Simulation summary

1. BHo2Pt8 (space group Amm2): r2SCAN meta-GGA (remark: 4f moments left out) net magnetic moment 0.0 μB/atom